NaLi2AcBi2 (space group P-3m1), at 300 K; r2SCAN+rVV10; third-order anharmonic force in classically sampled thermal configurations as a percent of the harmonic force: 20; % of heat-carrying phonon scattering from 4ph processes: 15; percentage of lattice thermal conductivity from wave-like tunnelling: 2
orthorhombic As₂Ba₂Zn (space group Ibam, #72); r2SCAN+rVV10 and r2SCAN; main Raman peak position: 117 cm⁻¹; percentage contribution of the strongest mode to the total integrated Raman intensity: 45; scattering efficiency of the strongest Raman line: 1600 ×10⁻⁹ per cm per sr; spectrally integrated Raman efficiency (all bands): 3700 ×10⁻⁹ per cm per sr; average high-frequency dielectric constant ε_∞: 9.04
monoclinic CO₅Sb₂ (space group Cm, #8); r2SCAN+rVV10 and r2SCAN; C11: 102 GPa; C12: 40.2 GPa; C13: 9.4 GPa; C22: 90.0 GPa; C23: 15.1 GPa; C33: 37.6 GPa
rock-salt LaP (space group Fm-3m), electrons; HSE06 + SOC; 900 K Seebeck coefficient when doped to 1e+18 carriers per cubic centimeter: -62 μV/K; 900 K Seebeck coefficient when doped to 1e+19 carriers per cubic centimeter: -84 μV/K; 900 K Seebeck coefficient when doped to 1e+20 carriers per cubic centimeter: -143 μV/K
orthorhombic BiCuS₄Zr (space group Imma, #74); HSE06 + SOC; σ_a/τ (undoped, 600 K): 0.00084 ×10¹⁸ per Ω m s; σ_a/τ (undoped, 900 K): 0.031 ×10¹⁸ per Ω m s; ratio of b-axis electrical conductivity to relaxation time at 600 K without doping: 0.00086 ×10¹⁸ per Ω m s; ratio of b-axis electrical conductivity to relaxation time at 900 K without doping: 0.029 ×10¹⁸ per Ω m s; ratio of c-axis electrical conductivity to relaxation time at 600 K without doping: 0.00082 ×10¹⁸ per Ω m s; ratio of c-axis electrical conductivity to relaxation time at 900 K without doping: 0.026 ×10¹⁸ per Ω m s
triclinic Fe₄Mg₃O₂₄V₆ (space group P-1, #2); r2SCAN+U; total magnetic moment per atom: 0.00 μ_B/atom
BaMg2Bi2 (space group P-3m1); r2SCAN + SOC (remark: The undoped crystal's own electrons and holes change the coefficient by 10 μV/K or more up to 10¹⁸ per cm³ at 600 K and up to 10¹⁹ at 900 K, and the second set's often at heavier doping and lower temperature too. Those values hang on the gap, and on giving electrons and holes the same relaxation time. r2SCAN usually makes a gap too narrow. HSE06 gives these bands a gap of 0.50 eV); undoped electrical conductivity over relaxation time at room temperature: 0.00012 ×10¹⁸ per Ω m s; undoped electrical conductivity over relaxation time at 600 K: 0.050 ×10¹⁸ per Ω m s; undoped electrical conductivity over relaxation time at 900 K: 0.48 ×10¹⁸ per Ω m s
monoclinic Cu₂O₇PV (space group Cm, #8); r2SCAN and HSE06; highest polar longitudinal optical phonon frequency: 1170 cm⁻¹
tetragonal AgCu₂S₄Sb (space group I-42m, #121), free carriers (electrons); r2SCAN + SOC (remark: The undoped crystal's own electrons and holes change the coefficient by 10 μV/K or more up to 10¹⁸ per cm³ at 300 K, up to 10¹⁹ at 600 K and up to 10²⁰ at 900 K, and the second set's often at heavier doping and lower temperature too. Those values hang on the gap, and on giving electrons and holes the same relaxation time. r2SCAN usually makes a gap too narrow. HSE06 gives these bands a gap of 0.72 eV); peak relaxation-time-normalized power factor at room temperature: 4.6 ×10¹⁰ W/(m K² s); peak relaxation-time-normalized power factor at 600 K: 14 ×10¹⁰ W/(m K² s); peak relaxation-time-normalized power factor at 900 K: 22 ×10¹⁰ W/(m K² s)
SrGeV2O8 (space group C2/c); r²SCAN; specific heat c_v at 298 K: 0.553 J/g·K
triclinic Bi₅O₉Sr (space group P1, #1); HSE06; electronic dielectric constant: 5.68; index of refraction: 2.38; optical birefringence: 0.374; sub-gap reflectivity R: 0.167; high-frequency polarizability α_∞: 37.0 Å³ per formula unit
CoAs2O4 (space group P42/m), at 300 K; r2SCAN+U; Λ_median of heat-carrying phonons: 44 nm; median velocity of the phonons responsible for heat conduction: 2.6 km/s; median relaxation time τ of the heat carriers: 15 ps
orthorhombic platinum diphosphide (PtP₂) (space group Pnnm, #58); r²SCAN; Pt rms displacement from equilibrium along a, ⟨u_a²⟩^(1/2), at 298 K: 0.049 Å; Pt rms displacement from equilibrium along b, ⟨u_b²⟩^(1/2), at 298 K: 0.047 Å; rms displacement of Pt along c at 298 K: 0.050 Å; P rms displacement from equilibrium along a, ⟨u_a²⟩^(1/2), at 298 K: 0.057 Å; P rms displacement from equilibrium along b, ⟨u_b²⟩^(1/2), at 298 K: 0.055 Å; rms displacement of P along c at 298 K: 0.058 Å
monoclinic GeSbTe₃ (space group P2₁/m, #11); r2SCAN+rVV10; total DOS at the Fermi energy calculated with SOC: 0.50 per eV per atom
chlorspodiosite (Ca₂ClO₄P); r²SCAN; vibrational free energy F_vib at T = 50 K: 74 meV per atom; vibrational free energy F_vib at T = 100 K: 73 meV per atom; vibrational free energy F_vib at T = 200 K: 63 meV per atom; vibrational free energy F_vib at T = 298 K: 46 meV per atom; vibrational free energy F_vib at T = 600 K: -41 meV per atom; vibrational free energy F_vib at T = 1000 K: -210 meV per atom
monoclinic O₃SnTa (space group C2, #5); HSE06 + SOC; undoped electrical conductivity over relaxation time at room temperature: 0.69 ×10¹⁸ per Ω m s; undoped electrical conductivity over relaxation time at 600 K: 2.9 ×10¹⁸ per Ω m s; undoped electrical conductivity over relaxation time at 900 K: 5.8 ×10¹⁸ per Ω m s
rhombohedral GeHfNi₂O₆ (space group R3, #146); r2SCAN+U; vibrational free energy F_vib at T = 50 K: 69 meV per atom; vibrational free energy F_vib at T = 100 K: 68 meV per atom; vibrational free energy F_vib at T = 200 K: 61 meV per atom; vibrational free energy F_vib at T = 298 K: 46 meV per atom; vibrational free energy F_vib at T = 600 K: -34 meV per atom; vibrational free energy F_vib at T = 1000 K: -195 meV per atom
tetragonal Cs₃H₅Zn (space group I4/mcm, #140), hole-type charge carriers; HSE06 + SOC; 900 K Seebeck coefficient when doped to 1e+18 carriers per cubic centimeter: 609 μV/K; 900 K Seebeck coefficient when doped to 1e+19 carriers per cubic centimeter: 412 μV/K; 900 K Seebeck coefficient when doped to 1e+20 carriers per cubic centimeter: 222 μV/K; 900 K Seebeck coefficient when doped to 1e+21 carriers per cubic centimeter: 76 μV/K
tetragonal BiO₄Y (space group I4₁/a, #88), free carriers (electrons); r2SCAN + SOC; 900 K Seebeck coefficient when doped to 1e+18 carriers per cubic centimeter: -524 μV/K; 900 K Seebeck coefficient when doped to 1e+19 carriers per cubic centimeter: -328 μV/K; 900 K Seebeck coefficient when doped to 1e+20 carriers per cubic centimeter: -152 μV/K
tetragonal O₄SnTi (space group I4₁md, #109); r²SCAN; static k value: 100.0
In4SnS8 (space group R3m); r²SCAN (remark: signs depend on the cell's orientation); r33^ion: 0.69 pm/V; r22^ion: 0.14 pm/V; r13^ion: -0.47 pm/V; r51^ion: -0.05 pm/V
rhombohedral F₂NiTe (space group R-3m, #166); r2SCAN+U+rVV10 (remark: has imaginary modes; may be too low, without LO-TO splitting); frequency of the highest phonon mode: 456 cm⁻¹
Ag4HgGe2S7 (space group Cc); r²SCAN; maximum longitudinal piezoelectric modulus e: 0.59 C/m2; max. longitudinal piezo coefficient d: 17.4 pC/N; maximum shear piezoelectric response d_shear: 31.5 pC/N; abs(d_h): 7.2 pC/N; effective g_33 along the optimum direction: 123 mV m/N; max. thickness-mode k²: 3.0 %
tetragonal Dy₅Ni₂Sb (space group I4/mcm, #140); r²SCAN; ω_p: 2.1 eV; v_F,rms: 0.23 ×10⁶ m/s; Fermi-level density of states g(E_F) summed over spin: 0.76 per eV per atom; Eliashberg coupling constant λ: 0.72; transport electron-phonon coupling constant: 0.75; phonon energy at 50% of the integrated transport EPC strength λ_tr: 6.1 meV